Calculated properties

Within r2SCAN meta-GGA, ScZrNi2 (space group Amm2) is found to have a formation energy from the elements of -0.46 eV/atom. Ti4C2GeCd (space group P-6m2) was studied in SCAN (remark: doubtful: it includes the strain energy of another functional's geometry), where its formation energy from the elements equals -0.81 eV/atom.